DFT results

Ti$_{3}$Mo$_{2}$Zn (P4/mmm, no. 123) by r²SCAN -> mass density 7.049 g/cm^3, average distance from each atom to its closest neighbor 2.699 Å, lattice parameter along the a axis 3.207 Å, unit-cell parameter c 9.182 Å, mean bond length between the Zn site and its 14 nearest neighbours 2.936 Å
Fe$_{5}$Ni$_{3}$ (R32, no. 155) by r²SCAN -> mass density 8.114 g/cm^3, average distance from each atom to its closest neighbor 2.321 Å, lattice parameter along the a axis 6.400 Å, unit-cell parameter c 7.882 Å, mean bond length between the Ni site and its 14 nearest neighbours 2.633 Å
K$_{3}$Cd$_{2}$Cl$_{7}$ (I4/mmm, no. 139) by HSE06 -> mass density 2.765 g/cm^3, average distance from each atom to its closest neighbor 2.760 Å, lattice parameter along the a axis 5.237 Å, unit-cell parameter c 25.85 Å, average K-site bond length (first coordination sphere) 3.567 Å
TaTiVSi$_{6}$ (Fmm2, no. 42) by PBEsol -> mass density 6.053 g/cm^3, average distance from each atom to its closest neighbor 2.587 Å, lattice parameter along the a axis 4.518 Å, unit cell dimension b 8.034 Å, unit-cell parameter c 13.55 Å, mean bond length between the Ta site and its 14 nearest neighbours 2.804 Å
RbAuClF$_{2}$ (C2/m, no. 12) by r²SCAN -> mass density 4.909 g/cm^3, average distance from each atom to its closest neighbor 2.237 Å, lattice parameter along the a axis 9.726 Å, unit cell dimension b 6.228 Å, unit-cell parameter c 8.543 Å, β angle of the conventional unit cell 111.5 degrees
Ti$_{2}$AgPtGa$_{2}$ (P$\bar{6}$m2, no. 187) by r²SCAN -> mass density 9.497 g/cm^3, average distance from each atom to its closest neighbor 2.602 Å, lattice parameter along the a axis 4.399 Å, unit-cell parameter c 5.614 Å, mean bond length between the Ag site and its 11 nearest neighbours 2.797 Å
ZrCuGe$_{2}$ (P4/nmm, no. 129) by r²SCAN -> mass density 7.552 g/cm^3, average distance from each atom to its closest neighbor 2.601 Å, lattice parameter along the a axis 3.788 Å, unit-cell parameter c 9.194 Å, mean bond length between the Cu site and its 4 nearest neighbours 2.459 Å
LuAlO3 (R-3c) by r²SCAN -> mass density 8.411 g/cm^3, average distance from each atom to its closest neighbor 1.944 Å, lattice parameter along the a axis 5.225 Å, unit-cell parameter c 12.52 Å, mean bond length between the Lu site and its 12 nearest neighbours 2.612 Å [expt.: LuAlO3 (perovskite, Pnma): density = 8.34 g/cm³ (single crystal)]